HSE run on wurtzite zinc monoxide, pair made of a N substitutional on O and an O-site vacancy, charge 0, spin 1/2, about Cs symmetry, nucleus: Zn with 3 O at 1.94 to 1.95 Å, with the most spin, mean of 2 alike (remark: this charge is never the stable one; the isotropic part lacks core polarization) finished: isotropic ⁶⁷Zn hyperfine coupling a = 106 MHz, axial ⁶⁷Zn hyperfine coupling b (A∥ = a + 2b) = 6.41 MHz
PBEsol on HSE06 geometries run on indium gallium zinc oxide (InGaZnO4) (P2/m, #10), pair made of a N substitutional on O and a Zn antisite on the Ga site, Ga and Zn ordered in rows, charge +3, spin 1/2, on the O site with 1 Ga and 3 In at a mean 2.15 Å, about C1 symmetry, nucleus: Zn with 4 O at 1.88 to 2.07 Å, part of the defect, 2.74 Å from the atom with the most spin (remark: the isotropic part lacks core polarization) finished: isotropic ⁶⁷Zn hyperfine coupling a = 4.34 MHz, axial ⁶⁷Zn hyperfine coupling b (A∥ = a + 2b) = 0.77 MHz